Calculated properties

Al3Sc intermetallic in Pm-3m, V_Al-C_i; DFT-PBEsol (remark: not checked against measurements); formation energy relative to the most stable C site in the extreme Al-rich limit, where a native defect has zero formation energy 1.66 eV; formation energy relative to the most stable C site in the extreme Sc-rich limit, where a native defect has zero formation energy 0.81 eV; formation energy relative to the most stable C site, at the midpoint of the chemical potential range 1.24 eV
Al8Mo3 intermetallic in C2/m, V_Al-C_i, Al vacancy at the 4i site, nearest neighbor Mo at 2.55 Å, β = 101°; DFT-PBEsol (remark: not checked against measurements); formation energy relative to the most stable C site in the extreme Al-rich limit, where a native defect has zero formation energy 1.17 eV; formation energy relative to the most stable C site in the extreme Mo-rich limit, where a native defect has zero formation energy 0.26 eV; formation energy relative to the most stable C site, at the midpoint of the chemical potential range 0.72 eV